First-principles data

We ran PBE+D3(BJ) on a 2D sheet of Ga₃SSe₂ (space group Cm, monoclinic) (1 layer) and found that its cleavage energy is 0.31 J/m2.